| Compound | Symmetry | Functional | Intraband plasma energy ħω_p [eV] |
|---|---|---|---|
| W₃SnO₉ | P6/mmm | r²SCAN, from the optical spectrum | 4.33 |